At the r2SCAN meta-GGA level, W substituted on the Al sublattice at the Al-terminated θ-CuAl2(001) ‖ O-terminated α-quartz SiO2(0001) coincidence interface (Γ = 1/1.08 atoms/nm², 3:5 interface supercell, twisted by 15°, SiO2 lattice strained 3.5% and -0.4%) (remark: this method missed its lab check; an idealized interface, with no sites tried inside the SiO2; the partner has distorted; the conductor would break within itself first; the fracture surfaces are metastable; the bare oxygen-rich face may have a lower form) shows a Rice-Wang change in the work of separation per solute atom (negative if embrittling) (solute on the CuAl2 fracture surface) of 0.10 eV and a change in the work of separation per area (solute on the CuAl2 fracture surface) of 0.01 J/m². At the RPBE level, Mn substituting for Ti at the coincidence interface of C54 TiSi2(001) with Ti-terminated TiN(111) (one solute atom per 1.38 nm², matched at 7:19 surface cells, rotated by 4.2°, TiN strained by -3.1% and -3.6%, with a the shortest axis and c the longest) (remark: the same calculation in r2SCAN missed its lab check; an idealized interface, with no sites tried inside the TiN; the host has moments that may be an artifact; the interface was relaxed in a higher electronic state; the conductor would break within itself first) shows a Rice-Wang change in the work of separation per solute atom (negative if embrittling) (solute on the TiN fracture surface) of 1.44 eV. At the r2SCAN meta-GGA level, Mn at the coincidence interface of Ru(0001) with O-terminated α-quartz SiO2(0001) (one solute atom per 0.82 nm², matched at 13:4 surface cells, rotated by 13.9°, SiO2 strained by -0.9% and -0.9%) (remark: this method missed its lab check; an idealized interface, with no sites tried inside the SiO2; the fracture surfaces are metastable; the bare oxygen-rich face may have a lower form) shows a Rice-Wang change in the work of separation per solute atom (negative if embrittling) (solute on the Ru fracture surface) of 1.13 eV and a change in the work of separation per area (solute on the Ru fracture surface) of 0.22 J/m². At the RPBE level, Mn on the Al site at the coincidence interface between RuAl(110) and N-terminated TiN(111) (Γ = 1/1.64 atoms/nm², 13:21 interface supercell, twisted by 11.3°, TiN lattice strained 1.7% and -1.2%) (remark: the same calculation in r2SCAN missed its lab check; an idealized interface, with no sites tried inside the TiN) shows a Rice-Wang change in the work of separation per solute atom (negative if embrittling) (solute on the TiN fracture surface) of 1.15 eV. According to DFT (PBEsol), Au at the Σ7 (321)[-111] symmetric tilt grain boundary in bcc Mo (one solute atom per 0.93 nm²) (remark: only its sign in r2SCAN was checked against measurements) has a Rice-Wang change in the work of separation per solute atom (negative if embrittling) (solute at its most stable site on either fracture surface) of -1.11 eV. At the DFT (PBEsol) level, Ru at the coincidence interface of Mo(110) with Ru(0001) (interfacial solute density of one atom per 1.05 nm², 15:16 surface cells in coincidence at 24.7°, ruthenium layer strained by 3% and 0.9%) (remark: the same calculation in r2SCAN missed its lab check; an idealized interface, with no sites tried inside the Ru) shows a Rice-Wang change in the work of separation per solute atom (negative if embrittling) (solute on the Ru fracture surface) of 1.24 eV. According to r2SCAN meta-GGA, Sb at the coincidence interface of Mo(110) with bcc Ta(110) (one solute atom per 0.63 nm², matched at 9:8 surface cells, rotated by 19.5°, Ta strained by 1.1% and 1.1%) (remark: this method missed its lab check; an idealized interface, with no sites tried inside the Ta; an atom of the conductor has entered the other material) has a Rice-Wang change in the work of separation per solute atom (negative if embrittling) (solute on the Ta fracture surface) of -3.43 eV and a change in the work of separation per area (solute on the Ta fracture surface) of -0.87 J/m². At the RPBE level, Ta-site Cu at the (11-21) twin boundary in TaN (WC structure type) (one impurity atom per 0.66 nm²) (remark: not checked against measurements) shows a Rice-Wang change in the work of separation per solute atom (negative if embrittling) (solute at its most stable site on either fracture surface) of -3.05 eV. According to DFT (PBEsol), W (bcc) sigma-5 (210)[001] symmetric tilt boundary containing Mg (one impurity atom per 0.90 nm²) (remark: only its sign in r2SCAN was checked against measurements) has a Rice-Wang change in the work of separation per solute atom (negative if embrittling) (solute left where the cleavage finds it) of -0.79 eV. At the RPBE level, Ti substituting for Sc at the coincidence interface of Al3Sc(111) with Ta-terminated WC-type TaN(0001) (one solute atom per 0.87 nm², matched at 1:4 surface cells, rotated by 0°, TaN strained by -1.6% and -1.6%) (remark: the same calculation in r2SCAN missed its lab check; an idealized interface, with no sites tried inside the TaN; the conductor would break within itself first) shows a Rice-Wang change in the work of separation per solute atom (negative if embrittling) (solute on the Al3Sc fracture surface) of 0.12 eV. At the RPBE level, IrAl (CsCl prototype), Σ3 (111)[1-10] symmetric tilt GB, O interstitial (one impurity atom per 0.62 nm²) (remark: not checked against measurements; the fracture surfaces are metastable) shows a Rice-Wang change in the work of separation per solute atom (negative if embrittling) (solute at its most stable site on either fracture surface) of -1.06 eV. According to r2SCAN meta-GGA, Ag substituting for Cu at the (112)[1-10] symmetric tilt grain boundary in θ-CuAl2 (one solute atom per 0.83 nm²) (remark: not checked against measurements; the fracture surfaces are metastable) has a Rice-Wang change in the work of separation per solute atom (negative if embrittling) (solute at its most stable site on either fracture surface) of -0.33 eV, a change in the work of separation per area (solute at its most stable site on either fracture surface) of -0.06 J/m² and a free-surface segregation energy from a substitutional site in bulk CuAl2 (negative if bound) (solute at its most stable site on either fracture surface) of -0.77 eV. At the RPBE level, sulfur at the coincidence-lattice interface of molybdenum (110) with the tantalum-terminated (0001) face of WC-type TaN (Γ = 1/1.05 atoms/nm², 15:14 interface supercell, twisted by 0.4°, TaN lattice strained 1.4% and -0.7%) (remark: the same calculation in r2SCAN missed its lab check; an idealized interface, with no sites tried inside the TaN) shows a Rice-Wang change in the work of separation per solute atom (negative if embrittling) (solute on the Mo fracture surface) of -3.74 eV. At the DFT (PBEsol) level, interstitial H at the Σ5 (310)[001] symmetric tilt grain boundary in fluorite CoSi2 (one solute atom per 0.89 nm²) (remark: not checked against measurements; the fracture surfaces are metastable) shows a Rice-Wang change in the work of separation per solute atom (negative if embrittling) (solute at its most stable site on either fracture surface) of -0.73 eV. At the DFT (PBEsol) level, interfacial Mg at coincident Cu(001)/TiN(001) (Γ = 1/0.83 atoms/nm², 13:9 interface supercell, twisted by 33.7°, TiN lattice strained 1.5% and 1.5%) (remark: the same calculation in r2SCAN missed its lab check; an idealized interface, with no sites tried inside the TiN) shows a Rice-Wang change in the work of separation per solute atom (negative if embrittling) (solute on the Cu fracture surface) of -0.23 eV. According to RPBE, Be at the Σ3 (111)[1-10] symmetric tilt grain boundary in fcc Cu (one solute atom per 0.66 nm²) (remark: only its sign in r2SCAN was checked against measurements) has a Rice-Wang change in the work of separation per solute atom (negative if embrittling) (solute left where the cleavage finds it) of 0.18 eV. According to rev-vdW-DF2, Mg substituting for Cu at the Al-terminated θ-CuAl2(001)/bilayer graphene coincidence interface (1.08 nm² per solute atom, 3:20 coincidence of surface unit cells, 15° in-plane rotation, strain in graphene of 3.5% and -0.4%) (remark: the same calculation in r2SCAN missed its lab check; an idealized interface, with no sites tried inside the graphene; a lower, rearranged form isn't counted; may depend strongly on the coverage; a lower, rearranged form on a fracture surface isn't counted) has a Rice-Wang change in the work of separation per solute atom (negative if embrittling) (solute on the graphene fracture surface) of 1.16 eV. According to DFT (PBEsol), Ti substituting for Cu at the coincidence interface of Al-terminated θ-CuAl2(001) with Ti(0001) (interfacial solute density of one atom per 1.08 nm², 3:15 surface cells in coincidence at 15°, titanium layer strained by 0.1% and -3.6%) (remark: the same calculation in r2SCAN missed its lab check; an idealized interface, with no sites tried inside the Ti; the partner has distorted; the interface was relaxed in a higher electronic state; may depend strongly on the coverage; the conductor would break within itself first; the fracture surfaces are metastable) has a Rice-Wang change in the work of separation per solute atom (negative if embrittling) (solute on the Ti fracture surface) of 1.71 eV. According to DFT (PBEsol), Mg at the coincidence interface of Ru(0001) with β-Si3N4(0001) (Γ = 1/1.58 atoms/nm², 25:3 interface supercell, twisted by 30°, Si3N4 lattice strained 2.6% and 2.6%) (remark: the same calculation in r2SCAN missed its lab check; an idealized interface, with no sites tried inside the Si3N4; the fracture surfaces are metastable; includes a transfer of charge that parted faces wouldn't have) has a Rice-Wang change in the work of separation per solute atom (negative if embrittling) (solute on the Si3N4 fracture surface) of -0.33 eV. According to r2SCAN meta-GGA, Cu replacing Ni at the coincidence-site interface joining the (110) face of NiAl to the N-terminated (000-1) face of wurtzite AlN (Γ = 1/0.93 atoms/nm², 8:11 interface supercell, twisted by 12.4°, AlN lattice strained 3.7% and -2.7%) (remark: this method missed its lab check; an idealized interface, with no sites tried inside the AlN; the conductor would break within itself first) has a Rice-Wang change in the work of separation per solute atom (negative if embrittling) (solute on the NiAl fracture surface) of -0.08 eV and a change in the work of separation per area (solute on the NiAl fracture surface) of -0.01 J/m². At the RPBE level, Ta at the Rh(111)/α-quartz SiO2(0001) coincidence interface with O-terminated SiO2 (Γ = 1/0.81 atoms/nm², 13:4 interface supercell, twisted by 13.9°, SiO2 lattice strained -1.5% and -1.5%) (remark: the same calculation in r2SCAN missed its lab check; an idealized interface, with no sites tried inside the SiO2; may depend strongly on the coverage; the fracture surfaces are metastable; the bare oxygen-rich face may have a lower form) shows a Rice-Wang change in the work of separation per solute atom (negative if embrittling) (solute on the Rh fracture surface) of 2.36 eV. According to RPBE, Al-substituting Ge at the [001] symmetric tilt Σ5 (310) grain boundary in CsCl-type RhAl (one impurity atom per 0.84 nm²) (remark: not checked against measurements) has a Rice-Wang change in the work of separation per solute atom (negative if embrittling) (solute at its most stable site on either fracture surface) of -0.95 eV. At the DFT (PBEsol) level, copper substituted for aluminum at the coincidence interface of RuAl(110) and oxygen-terminated alpha-quartz SiO2(0001) (Γ = 1/1.26 atoms/nm², 10:6 interface supercell, twisted by 0°, SiO2 lattice strained 1.1% and -1%) (remark: the same calculation in r2SCAN missed its lab check; an idealized interface, with no sites tried inside the SiO2; the partner has distorted; the interface was relaxed in a higher electronic state; the conductor would break within itself first; the fracture surfaces are metastable; the bare oxygen-rich face may have a lower form) shows a Rice-Wang change in the work of separation per solute atom (negative if embrittling) (solute on the RuAl fracture surface) of -0.65 eV. According to RPBE, tantalum at the coincidence-lattice interface between Ru(0001) and the N-terminated (0001) face of WC-type TaN (Γ = 1/1.01 atoms/nm², 16:13 interface supercell, twisted by 13.9°, TaN lattice strained 2.2% and 2.2%) (remark: the same calculation in r2SCAN missed its lab check; an idealized interface, with no sites tried inside the TaN; the fracture surfaces are metastable) has a Rice-Wang change in the work of separation per solute atom (negative if embrittling) (solute on the Ru fracture surface) of 1.20 eV. According to RPBE+D4, Ru at the coincidence interface of Rh(111) with two sheets of graphene (0.81 nm² per solute atom, 13:16 coincidence of surface unit cells, 13.9° in-plane rotation, strain in graphene of -1.6% and -1.6%) (remark: the same calculation in r2SCAN missed its lab check; an idealized interface, with no sites tried inside the graphene; its dispersion energy is unsure; its electronic state is unsure) has a Rice-Wang change in the work of separation per solute atom (negative if embrittling) (solute on the graphene fracture surface) of 5.60 eV. According to RPBE+D4, Re at the coincidence interface of Mo(110) with two sheets of graphene (1.12 nm² per solute atom, 16:22 coincidence of surface unit cells, 6.2° in-plane rotation, strain in graphene of -0.1% and -2.6%) (remark: the same calculation in r2SCAN missed its lab check; an idealized interface, with no sites tried inside the graphene; its dispersion energy is unsure; its electronic state is unsure) has a Rice-Wang change in the work of separation per solute atom (negative if embrittling) (solute on the graphene fracture surface) of 7.57 eV. According to RPBE, Al impurity at the Σ7 (321)[-111] symmetric tilt grain boundary of face-centered cubic Ir (one impurity atom per 0.83 nm²) (remark: only its sign in r2SCAN was checked against measurements) has a Rice-Wang change in the work of separation per solute atom (negative if embrittling) (solute at its most stable site on either fracture surface) of -0.71 eV. At the DFT (PBEsol) level, Si replacing Al at the θ-CuAl2(001)/WC-type TaN(0001) coincidence interface (Al-terminated CuAl2, N-terminated TaN) (Γ = 1/1.08 atoms/nm², 3:15 interface supercell, twisted by 15°, TaN lattice strained 0.1% and -3.7%) (remark: the same calculation in r2SCAN missed its lab check; an idealized interface, with no sites tried inside the TaN; may depend strongly on the coverage; the conductor would break within itself first; the fracture surfaces are metastable) shows a Rice-Wang change in the work of separation per solute atom (negative if embrittling) (solute on the CuAl2 fracture surface) of -0.05 eV. According to DFT (PBEsol), Mg segregant at the coincidence interface between Mo(110) and β-Si3N4(0001) (Γ = 1/1.05 atoms/nm², 15:2 interface supercell, twisted by 19.5°, Si3N4 lattice strained 3.6% and 1.5%) (remark: the same calculation in r2SCAN missed its lab check; an idealized interface, with no sites tried inside the Si3N4; the fracture surfaces are metastable; the parted face has a broken bond, near which the guest sits; includes a transfer of charge that parted faces wouldn't have) has a Rice-Wang change in the work of separation per solute atom (negative if embrittling) (solute on the Si3N4 fracture surface) of -2.67 eV. According to r2SCAN meta-GGA, the Cu-for-Ni substitution at the coincidence interface of Ta-terminated TaN(0001) (WC structure type) on Pnma NiSi(010) (Γ = 1/1.42 atoms/nm², 5:19 interface supercell, twisted by 7.4°, TaN lattice strained 3.5% and -3%) (remark: this method missed its lab check; an idealized interface, with no sites tried inside the TaN; the host has moments that may be an artifact; the conductor would break within itself first) has a Rice-Wang change in the work of separation per solute atom (negative if embrittling) (solute on the TaN fracture surface) of 0.39 eV and a change in the work of separation per area (solute on the TaN fracture surface) of 0.04 J/m². At the r2SCAN meta-GGA level, Al-substituting Ru at the [001] symmetric tilt Σ5 (210) grain boundary in CsCl-type NiAl (one impurity atom per 0.73 nm²) (remark: not checked against measurements; the host has moments that may be an artifact) shows a Rice-Wang change in the work of separation per solute atom (negative if embrittling) (solute at its most stable site on either fracture surface) of 0.93 eV, a change in the work of separation per area (solute at its most stable site on either fracture surface) of 0.20 J/m² and a free-surface segregation energy from a substitutional site in bulk NiAl (negative if bound) (solute at its most stable site on either fracture surface) of -0.33 eV. At the DFT (PBEsol) level, tin at the coincidence-lattice interface of iridium (111) with the nitrogen-terminated (111) face of TiN (Γ = 1/1.02 atoms/nm², 16:13 interface supercell, twisted by 13.9°, TiN lattice strained 0.8% and 0.8%) (remark: the same calculation in r2SCAN missed its lab check; an idealized interface, with no sites tried inside the TiN) shows a Rice-Wang change in the work of separation per solute atom (negative if embrittling) (solute on the TiN fracture surface) of -0.96 eV.